DFT results

Compound & Case & Functional & Remark & Result \\
\hline
monoclinic (P21/c) HfO2 & clamped to the polar phase's (101) plane at 0% biaxial strain, in its own lowest orientation & r2SCAN+rVV10 & the monoclinic phase is strongly distorted & Bader charge of Hf (average) 2.74 e; Bader charge of O (average) -1.37 e \\
orthorhombic antipolar polymorph of Hf₀.₅Zr₀.₅O₂ with Pbca symmetry & stress-free, Hf₁₆Zr₁₆O₆₄ SQS supercell, one configuration & r2SCAN+rVV10 & - & Bader charge of Hf (average) 2.73 e; Bader charge of Zr (average) 2.69 e; Bader charge of O (average) -1.36 e \\
tetragonal (P42/nmc) HfO₂ with uncompensated O vacancies on 1.56% of the O sites & Hf₃₂O₆₃ supercell in its lowest-energy orientation, clamped to the -2% biaxially strained (001) plane of the polar phase & r2SCAN+rVV10 & - & Bader charge of Hf (average) 2.70 e; Bader charge of O (average) -1.37 e \\